Calculated properties

formula; case; theory; remark; result
wurtzite GaN; complex formed by a Zn-for-Ga substitution and Be in an interstitial position (Zn_Ga–Be_i), charge +1, Cs symmetry, local vibrational mode: the 3rd highest of 7, in a phonon gap; r²SCAN; -; "proportion of the vibrational mode's kinetic energy carried by an N neighbour 1.65 Å away from the Be of the defect (greater share of 2 such neighbours) 0.26; fraction of the mode's kinetic energy on an N atom 1.65 Å from the defect's Be (smaller fraction of 2 such atoms) 0.25; fraction of the mode's kinetic energy on one N atom 1.75 Å from the defect Be atom 0.13; mode kinetic energy fraction on the defect Be 0.11; kinetic energy fraction of the mode localized on a N atom near the defect 0.07"
baddeleyite-type HfO2; complex formed by an Al-for-Hf substitution and a Sn-for-Hf substitution (Al_Hf–Sn_Hf), charge 0, spin 1/2, about C1 symmetry, nucleus: O with 3 Hf at 2.03 to 2.16 Å, 2.92 Å from the atom with the most spin; HSE06; a lower, rearranged state exists; "¹⁷O isotropic hyperfine coupling constant -4.54 MHz; anisotropic ¹⁷O hyperfine coupling constant b (A∥ = a + 2b) -4.57 MHz; CQ(¹⁷O) -1.04 MHz; quadrupolar asymmetry parameter ηQ 0.75; spin-up minus spin-down electron count in the atom's Voronoi cell 0.025 electrons; atomic s spin population ρs (PAW sphere) 0.001 electrons"
single Cu atom adsorbed on θ-CuAl2(001) (Al termination) bearing 19.2 preadsorbed H per nm²; periodic surface cell of 1.46 square nanometres; r2SCAN+rVV10//rev-vdW-DF2; "the same calculation in rev-vdW-DF2 missed its lab check on clean surfaces; the surface itself rearranges"; shift in adsorption energy vs. the clean surface (positive if weaker) -0.87 eV
gas-phase abstraction pathway from SiCl(CH3)3 + CF3 to SiCl(CH2)(CH3)2 + CHF3; -; PW6B95-D3(BJ)//ωB97X-D3(BJ); -; ΔHr(T = 298 K) -12.0 kJ/mol
beta-Si3N4; complex formed by a Si-on-N antisite and H in an interstitial position (Si_N–H_i), 3-coordinate N site, mean N–Si bond length 1.74 Å, spin-only moments 1 μB (charge -1) and 0 μB (charge -2), charge -2 in a higher-lying local minimum; HSE06; "one charge is never the lowest (negative U); the pair isn't bound at some charges"; "(-/2-) level relative to the valence band maximum 4.38 eV; (-/2-) level's depth below the conduction band minimum 1.38 eV"
SiH3CH3* → CH3* + SiH3* on Ni/Si-terminated NiSi(111) with 2.6 Si/nm² preadsorbed; periodic surface cell of 1.16 square nanometres; harmonic transition-state theory on r2SCAN+rVV10//rev-vdW-DF2; the same calculation in rev-vdW-DF2 missed its lab check on clean surfaces' barriers; "log10 kf(200 °C) in s⁻¹ -4.5; log10 kf(300 °C) in s⁻¹ -2.0; log10 kf(400 °C) in s⁻¹ -0.2; log10 of the site-normalized backward rate constant in s⁻¹ at unit coverages, 300 °C -9.6; log10 of the reaction probability per incident gas molecule at 300 °C -14.1"
amorphous In-Ga-Zn oxide (In:Ga:Zn = 1:3:6); Ga atom (bonded to 4 O at 1.79 to 1.88 Å), defect-free, quenched sample 7; LAK on r2SCAN geometries; "such values missed their lab check; a learned potential made the glass"; ⁷¹Ga quadrupole coupling constant (C_Q) -16.6 MHz
Sn substituting for Al at the Σ3 (112)[1-10] symmetric tilt grain boundary in RhAl with the CsCl structure; replacing the most tightly squeezed aluminum atom, one solute atom for every 0.87 nm²; r²SCAN; not checked against measurements; segregation energy E_seg (zero: solute substituting in bulk RhAl, negative: bound) -0.32 eV